A surface Al atom (bonded to 9 Al, and to F of the adsorbate; 0.3 Å above the adsorbate-free surface's top heavy atom) beside reacted SF6 (split into F3S (with no bond to the surface) and 3 × F (on Al)) on bare Al(111) (coverage 0.91 per nm²) was studied in r2SCAN+rVV10 (remark: other products may be lower), where its shortest bond length Al-Al equals 2.81 Å, its longest bond length Al-Al equals 3.01 Å and its bond length Al-F (to the adsorbate) equals 1.71 Å.